silanol-terminated SiO₂(101) in the α-cristobalite structure, α_OH = 4.9 OH/nm² (single silanols only), reaction O-H* + GaMe3 → O-GaMe2* + CH4 (first ligand exchange), in-plane supercell area 1.63 nm² by ωB97M-V//r2SCAN+rVV10 (remark: not checked against measurements) → adsorption energy before reaction (negative if bound) -0.79 eV, reaction energy (from the separated reactants to the separated products) -1.41 eV, reaction energy (from the separated reactants to the separated products, at the best site found) -1.75 eV, reaction energy (from the separated reactants to the adsorbed products, before desorption) -1.63 eV, desorption energy of the gaseous product 0.22 eV
SiMe4 adsorbed on W(110), with half a layer of O in threefold hollows (2×1), coverage 0.88 per nm², intact by r2SCAN+rVV10 (remark: not checked against measurements) → adsorption energy (negative if bound) -0.50 eV
trigonal Ni₂Al₃ (#164), Ni_Al-V_Al pair by RPBE (remark: the same calculation in r2SCAN missed its lab check on diffusion in compounds; its lowest form is Ni vacancy plus 2 × Ni on Al's site; a lower path may exist) → migration barrier (in the basal plane) 1.24 eV, activation energy of diffusion, formation plus migration (in the basal plane, stoichiometric crystal at 300 °C) 5.84 eV, migration barrier counted from the lowest metastable state on its path (in the basal plane) 0.95 eV, saddle-point energy relative to the unreconstructed defect (in the basal plane) 1.01 eV, migration barrier (along c) 1.33 eV, activation energy of diffusion, formation plus migration (along c, stoichiometric crystal at 300 °C) 5.94 eV
isolated neutral Rb–Pb atom pair, lowest-lying state found, central collision (b = 0), energy in the centre-of-mass frame by scalar-relativistic Hartree-Fock (remark: not checked against measurements; lacks spin-orbit coupling, which matters here) → distance of closest approach (at 1 eV) 2.596 Å, distance of closest approach (at 3 eV) 2.362 Å, distance of closest approach (at 10 eV) 1.974 Å, distance of closest approach (at 30 eV) 1.619 Å, distance of closest approach (at 100 eV) 1.266 Å
Be and Zr co-doped wurtzite GaN (16.7% and 16.7% of cation sites, respectively), relaxed lattice parameters and positions (zero stress), one Ga₃₂Be₈Zr₈N₄₈ SQS, no configurational averaging by LDA (remark: not checked against measurements) → longitudinal sound speed along c at open circuit 7.36 km/s
cubic Mo (#229), substitutional Y on the Mo site at the 1/2⟨111⟩ edge dislocation, b = 1/2⟨111⟩, ξ ∥ ⟨112⟩, (110) glide plane, defect repeated periodically every 7.7 Å along the line by RPBE on PBEsol geometries (remark: the same calculation in r2SCAN missed its lab check in other metals) → binding energy to the dislocation (positive if they attract) 1.76 eV
cubic C (#227), substitutional K impurity (KC) by HSE06 (remark: this charge state isn't settled) → distance from the K atom to its nearest neighbour, C (charge +2) 1.97 Å, displacement of the K atom from the lattice site (charge +2) 0.15 Å
bare Rh(111), surface Rh atom (bonded to 9 Rh, and to Ge of the adsorbate; level with the adsorbate-free surface's top heavy atom) beside reacted GeCl4 (split into Ge (on Rh) and 4 × Cl (on Rh)), coverage 1.01 per nm² by RPBE ΔSCF on r2SCAN+rVV10 geometries (remark: its lab check passed, but had no case like this; other products may be lower) → core-level Rh 3d5/2 binding energy (from the Fermi level, calibrated to one measured line) 306.86 eV, core-level Rh 3d5/2 binding-energy shift (relative to the substrate's own line) -0.36 eV
Cu (111), bare, reaction [C4H9S]* + HfCl4 → Cl* + [C4H9S]HfCl3 at a full inhibitor layer of butanethiol (bound by BuSH → C4H9S* + ½ H2; 6.1 per nm²), cell footprint 1.48 nm², gas pressure set to 10 Pa by transition-state theory on r2SCAN+rVV10 (remark: not checked against measurements; from a constrained structure, not a true saddle; the final products' energy is unknown; with estimated vibrations) → log10 of the net rate per site in s⁻¹, ignoring competing reactions (150 °C) -39.9, log10 of the net rate per site in s⁻¹, ignoring competing reactions (250 °C) -32.2, log10 of the net rate per site in s⁻¹, ignoring competing reactions (350 °C) -27.0
cubic Al₃Sc (#221), Al-site W (WAl), Δμ_i ≤ 0 and vacancy E_f ≥ 0 as the only bounds on the rich limits, no limits from other compounds by optB86b-vdW on r2SCAN geometries (remark: not checked against measurements) → solution energy (Al-rich, W from bulk W) 1.33 eV, solution energy (Sc-rich, W from bulk W) 0.69 eV
V_O+2H complex in a-In₂O₃, average over sites by HISS (remark: a learned potential made the glass; not checked against measurements) → transition level below conduction band (+2/0) -0.82 eV, transition level below conduction band (+2/0, after any downhill hop at each charge) -0.74 eV
an extra Al atom in silicon-rich hydrogenated amorphous silicon nitride (SiN:H) with 13% H, Fermi level at mid-gap by DD-PBE0 on r2SCAN geometries (remark: not checked against measurements; the glass is a bond-switching model) → most stable charge state 1 e
ScAl7N8 (Cm), Cr on Sc's site, an ordered alloy by r2SCAN → Bader charge of the Cr atom (defect charge +3) 1.91 e, Bader charge of the Cr atom (defect charge +2) 1.84 e, Bader charge of the Cr atom (defect charge +1) 1.75 e, Bader charge of the Cr atom (defect charge 0) 1.58 e, Bader charge of the Cr atom (defect charge -1) 1.28 e, Bader charge of the Cr atom (defect charge -2) 0.88 e
a-InGaZnO (In:Ga:Zn = 2:1:1), O atom (bonded to 1 In, 1 Ga and 1 Zn; to 2 In and 1 Zn without the defect; 2.56 Å from the defect) at an O vacancy holding one H (charge -1; as H on metal; the missing O was bonded to 3 In and 1 Zn; nearest metals Zn at 1.9 Å, In at 2.2 Å, In at 2.2 Å, In at 2.8 Å and Zn at 3.5 Å) by r2SCAN (remark: such values missed their lab check; a learned potential made the glass; it may ionize in a larger cell; metals trap two of the electrons, and in HSE06 such forms are almost never as stable as charge +1; the sign means little, as η is near 1) → quadrupole coupling C_Q of ¹⁷O -2.15 MHz, field-gradient asymmetry η 0.93
wurtzite AlN with Lu on 33.3% of the cation sites, (0001) film at -3% biaxial strain, one quasi-random Al32Lu16N48 cell, lowest unconstrained path found for polarization reversal in 48 formula units by r2SCAN+rVV10 (remark: not checked against measurements) → switching barrier 49.7 meV per formula unit
the reaction Al(N(CH3)2)F* → Al(N(CH3)2)* + F* on Al-terminated RuAl(100) by harmonic transition-state theory on optB88-vdW//rev-vdW-DF2 (remark: the same calculation in rev-vdW-DF2 missed its lab check on barriers) → log10 of the forward rate constant in s⁻¹ (200 °C) 5.2, log10 of the forward rate constant in s⁻¹ (300 °C) 6.6, log10 of the forward rate constant in s⁻¹ (400 °C) 7.6, log10 of the backward rate constant in s⁻¹ (300 °C, per site at unit coverages) 8.8